Simulation summary

Within r²SCAN, the (001) surface of Sr2Zn4Ga3Sn (P-4m2) (ending in Sr over Ga and, on the other side, ending in Zn over GaSn) is found to have a mean surface energy of 1.04 J/m² and a mean tensile surface stress averaged over directions of -0.1 N/m. Within HSE, the (001) facet of lithium rhodium hydride (Li3RhH6) (Pnma, #62) (outermost layer H, subsurface a half-occupied layer of Li and 2 H, from the bulk band edges) is found to have an ionization potential of 5.97 eV. Within r2SCAN with HSE06 band edges, interstitial H in CuInSiS4 (I-4) is found to have a transition level above valence band (+1/-1) of 1.88 eV and a transition level below conduction band (+1/-1) of 0.83 eV. Within r2SCAN with HSE06 band edges, the Cr vacancy in rubidium gallium chromium oxide (RbGaCr2O8) (C2/m, #12) (at the chemical potentials of the host's decomposition phases) is found to have a formation energy with Fermi level at valence band top (charge +2) of 1.17 eV, a formation energy with Fermi level at valence band top (charge +1) of 2.21 eV, a formation energy with Fermi level at valence band top (charge 0) of 5.06 eV, a formation energy with Fermi level at valence band top (charge -1) of 8.40 eV and a formation energy with Fermi level at valence band top (charge -2) of 12.33 eV. Within r²SCAN, a randomly substituted solid solution of Cr0.5Mn0.5B4 (Pnnm, #58) is found to have an energy of formation of -0.25 eV per atom. Within r2SCAN with HSE06 band edges, F vacancy in Mg2(SeO3)F2 (Pnma) (remark: further charges may be stable) is found to have an emission width at 300 K (hole capture at charge 0) of 0.75 eV. a Bi1 Hf1 O6 Sb1(0001) slab (P-31c, #163) (outermost layer a half-occupied layer of Bi, subsurface 3 O) was studied in r²SCAN, where its tensile surface stress averaged over directions equals -0.6 N/m. Within r2SCAN+U, titanium vanadium oxide (TiVO3) (R3c, #161) is found to have a nearest neighbours (Ti–O) of 1.90 Å and a nearest neighbours (V–O) of 2.07 Å.